Simulation summary

We ran DFT-PBEsol on a neutral missing Ge atom (site 1 of 4) in scandium manganese gallium germanide (ScMn₆GaGe₅) [P-6m2, no. 187] (39-atom cell, chemical potentials of the pure elements) and found that its energy of formation is 3.38 eV.

When a neutral As self-interstitial in Al₄PAs₃ [Pm, no. 6] (32-atom cell, chemical potentials of the pure elements) is calculated with DFT-PBEsol (remark: doubtful), the energy of formation is 2.64 eV.

When a neutral missing Ca atom (site 1 of 3) in Sr-Ca-Ag compound SrCa₅Ag₆ [P2/m, no. 10] (24-atom cell, chemical potentials of the pure elements) is calculated with DFT (r2SCAN), the energy of formation is 0.61 eV.

We ran AM05 on a neutral Si self-interstitial in TiSi₃O₈ [C2, no. 5] (24-atom cell, chemical potentials of the pure elements) (remark: doubtful: it includes the strain energy of another functional's geometry) and found that its energy of formation is 3.31 eV.

When a neutral P-on-As antisite in Ga4PAs2Sb [P-42m] (32-atom cell, from the pure elements) is calculated with DFT-PBEsol, the energy of formation is -0.10 eV.

When neutral antisite Zn on the Fe sublattice in Fe-Ir-Zn compound FeIr₃Zn₂ [Cmmm, no. 65] (36-atom cell, chemical potentials of the pure elements) is calculated with PET-OMat-S (machine-learned potential), the energy of formation is -0.17 eV.

We ran r²SCAN+rVV10 on a neutral Rh vacancy in FeRh2Pt [P4/mmm] (32-atom cell, from the pure elements) and found that its energy of formation is 2.09 eV.

We ran hybrid DFT (HSE06) on neutral antisite Sn on the Ca sublattice in Ca-Cu-Sn compound CaCuSn [Pnma, no. 62] (24-atom cell, chemical potentials of the pure elements) (remark: doubtful: it includes the strain energy of another functional's geometry) and found that its energy of formation is 2.05 eV.